First-principles data

With r2SCAN+rVV10//rev-vdW-DF2, we obtain for MoCl5* on O-precovered Mo(110), 6.2 O nm⁻² (1.12 nm² cell) (remark: the same calculation in rev-vdW-DF2 missed its lab check on clean surfaces; the layer rearranges into a higher form than its reference, and a lower one may exist; it may split as it lands) an adsorption energy (negative if bound) of -5.85 eV.